Computed values

r²SCAN gives the (10-1) surface of Mg5Zn14ScO(OH)20F19 in P1 a surface energy per unit area of 0.73 J m⁻². r²SCAN gives a (332) slab of In₃GaO₆ in #206 a surface energy per unit area of 1.12 J m⁻². r²SCAN+rVV10 gives a (001) slab of BaAg₂SnS₄ in #23 a surface energy per unit area of 0.46 J m⁻². r²SCAN+rVV10 predicts that a (11̄0) slab of Rh₄GaGeAs₂ in #1 has a surface energy per unit area of 1.19 J m⁻².